Computed values

[r2SCAN meta-GGA] AsCaCu [P63/mmc]: calculated density = 4.99 g/cm³, formation energy with respect to competing phases = -92 meV atom⁻¹, crystal binding energy relative to isolated atoms = 3.90 eV per atom
[r2SCAN+rVV10] Hf3P2S3 [P3m1]: atomic volume = 20.4 Å³ per atom
[r2SCAN+U+rVV10] AsCoCuO5 [P-1]: calculated density = 5.50 g/cm³, formation energy with respect to competing phases = 36 meV atom⁻¹, total DOS at the Fermi energy = 0.08 per eV per atom
[r2SCAN+U] Mn3O5 [P-1]: calculated density = 4.91 g/cm³, formation energy with respect to competing phases = 38 meV atom⁻¹, total DOS at the Fermi energy = 0.24 per eV per atom
[r2SCAN+U] nickel ferrite [Ima2]: ΔE_f = -1.48 eV per atom; vs experiment: NiFe2O4 (trevorite, Fd-3m): formation enthalpy -258.1 kcal/mol, or -1.599 eV/atom
[r2SCAN meta-GGA] CoS5Sb2Sr [P21/c]: atomic volume = 24.8 Å³ per atom
[r2SCAN+U] Fe3Ti2SiO10 [P1]: calculated density = 3.89 g/cm³, formation energy with respect to competing phases = 91 meV atom⁻¹
[r2SCAN+rVV10] AsAuMg [Pnma]: G = 28 GPa, Young's modulus = 76 GPa
[r2SCAN meta-GGA] CuFeN2Sr2 [P42/mnm]: atomic volume = 17.6 Å³ per atom
[r2SCAN+U] Mo8O21 [Pc]: calculated density = 4.41 g/cm³, formation energy with respect to competing phases = 82 meV atom⁻¹
[r2SCAN meta-GGA] silver metagermanate [Aem2]: net magnetic moment μ = 0.00 μ_B/atom
[r2SCAN meta-GGA] N5Ta2V [Pm]: atomic volume = 10.8 Å³ per atom
[r2SCAN meta-GGA] Hf4NiB [P63/mmc]: calculated density = 11.98 g/cm³, formation energy with respect to competing phases = 278 meV atom⁻¹, crystal binding energy relative to isolated atoms = 6.20 eV per atom, total DOS at the Fermi energy = 0.87 per eV per atom
[r2SCAN+rVV10] FMoS4V [P1]: calculated density = 3.86 g/cm³, formation energy with respect to competing phases = 61 meV atom⁻¹, crystal binding energy relative to isolated atoms = 4.75 eV per atom, total DOS at the Fermi energy = 0.10 per eV per atom
[r2SCAN meta-GGA] Mg3Fe13V8O32 [C2/m]: highest magnetic moment on any atom = 3.57 μB, energetic preference for ferromagnetism over the lowest-lying alternative ordering = -224 meV per magnetic atom
[r2SCAN meta-GGA] (101) Co3Si surface [I4/mcm]: work function Φ = 4.84 eV
[r2SCAN meta-GGA] Ba4CuN3 [P-6m2]: ΔE_f = -0.29 eV per atom
[r2SCAN meta-GGA] Bi5Mn7O18 [P-1]: atomic volume = 12.8 Å³ per atom
[r2SCAN+U] Ca4O5Ti [P1]: calculated density = 3.62 g/cm³, formation energy with respect to competing phases = 65 meV atom⁻¹
[r2SCAN meta-GGA] MnCo3Al3 [R-3m]: ΔE_f = -0.28 eV per atom
[r2SCAN+U] Ca4Cu3O9Ti [Ima2]: atomic volume = 12.3 Å³ per atom
[r2SCAN+U] iron(III) fluoride [P21/m]: G = 36 GPa, Young's modulus = 76 GPa
[r2SCAN+rVV10] F8SeTi [P21/c]: calculated minimum direct band gap = 4.67 eV
[r2SCAN meta-GGA] BeMg2O3 [Cmc21]: atomic volume = 8.4 Å³ per atom
[r2SCAN+DMFT at 600 K with a fixed double counting] Ti3SnN [Pm-3m], double counting: fixed, bands: r2scan, kelvin: 600: magnetic-ion contribution to the states at the poorer edge of the DMFT gap (0 if there is no gap or a wide band sets it) = 0.00 %
[HSE06 hybrid DFT] O18Sc6Sr7Ti [R-3]: calculated minimum direct band gap = 4.97 eV
[HSE06 hybrid DFT] O5Sc2Se [P21/c]: calculated minimum direct band gap = 5.90 eV
[HSE06 hybrid DFT] Ac2O4Ra [Fd-3m]: modulus of elasticity (HSE06) = 73 GPa, G = 27 GPa, bulk modulus = 83 GPa, minimum shear modulus = 19.2 GPa, amorphous-limit thermal conductivity = 0.53 W m-1 K-1
[r2SCAN meta-GGA] CaMgIn2O5 [Cmcm]: ΔE_f = -2.39 eV per atom
[r2SCAN meta-GGA] Ba3B19O7 [C2]: calculated density = 4.17 g/cm³, formation energy with respect to competing phases = 44 meV atom⁻¹, crystal binding energy relative to isolated atoms = 6.33 eV per atom
[r2SCAN meta-GGA] GeO6Si2 [C2]: bulk modulus K = 42 GPa
[r2SCAN+rVV10] Be4S4Sn [R-3m]: calculated density = 3.27 g/cm³, formation energy with respect to competing phases = 66 meV atom⁻¹, crystal binding energy relative to isolated atoms = 4.51 eV per atom, total DOS at the Fermi energy = 0.07 per eV per atom